DFT results

monoclinic hafnium dioxide, La-for-Hf substitution complexed with a C-for-O substitution, oxygen site having 4 hafnium neighbours, mean distance 2.20 Å, excess of spin-up over spin-down worth 0 μB at charge -1 and 1 μB at charge -2, charge -2 relaxed to a metastable form; DD-r²SCAN (remark: a lower electronic state was found; such values missed their lab check); optical ionization energy (vertical) for electron detrapping from charge -2: 4.40 eV